Computed values

When the reaction SbH2* → SbH* + H* (decomposition of an adsorbed fragment; the group's H moves to a surface Ge atom that is bonded to its site, and its Sb atom bonds to a surface Ge atom that is bonded to its site) at neighbouring atoms of two dimers in one row (Ge-SbH2 and Ge-H) on otherwise adsorbate-free Ge(001)-(2×1) (A = 2.56 nm² per surface cell) is calculated with r2SCAN+rVV10, the zero-point energy correction to the activation energy is 0.00 eV.
We ran r2SCAN+rVV10 on the etch step (*O)3Si(OH) + H2O(g) → (*O)2Si(OH)2 + *OH (H2O breaking the Si-O back bond) on (101) face of α-cristobalite SiO₂ carrying 4.9 NH₂ per nm² (simulation cell of 1.63 nm²) (remark: the surface is metastable, as it has a lower form) and found that its zero-point vibrational energy (ZPVE) correction to the barrier height from the adsorbed state is -0.13 eV, its ZPE correction to the transition-state energy relative to the separated reactants is -0.01 eV, its change in zero-point energy upon adsorption, before reaction is 0.12 eV and its zero-point vibrational energy (ZPVE) contribution to the reaction energy from isolated reactants to product is 0.10 eV.
We ran r2SCAN+rVV10 on the reaction SiH2Cl2(g) → SiH2Cl* + Cl* (dissociative adsorption) at two top atoms that face each other across a trough (bare Si and bare Si) on otherwise H-covered Si(110) (1.25 nm² cell) and found that its ZPE(TS) − ZPE(adsorbed state) is -0.01 eV, its zero-point energy correction to the transition-state energy relative to the separated reactants is 0.00 eV, its change in zero-point energy on adsorption, before reaction is 0.01 eV and its zero-point correction to ΔE_rxn, from the separated reactants to the product is 0.04 eV.
We ran r2SCAN+rVV10 on the etch step (*N)SiF3 + HF(g) → *NH + SiF4(g) (HF breaking the last Si-N back bond; once the site has reacted with 2 HF) on F/NH-terminated β-Si₃N₄(0001) (6.0 F/nm², 6.0 NH/nm²) (simulation cell of 1.50 nm²) and found that its zero-point vibrational energy (ZPVE) correction to the barrier height from the adsorbed state is -0.06 eV, its ZPE correction to the transition-state energy relative to the separated reactants is 0.00 eV, its change in zero-point energy upon adsorption, before reaction is 0.06 eV and its ZPVE term in ΔE_r (sep. reactants → sep. products) is 0.08 eV.